a layer of atomic O on the TiN(100) surface (oxygen coverage 9.8 nm⁻²) was studied in r2SCAN+rVV10 on rescaled rev-vdW-DF2 geometries (remark: the same calculation in rev-vdW-DF2 missed its lab check on pure metals; metastable, as a structure with a displaced host atom lies over 1 eV lower), where its E$_{ads}$ per O atom vs. gas-phase H$_2$O − H$_2$, negative when exothermic equals 0.39 eV.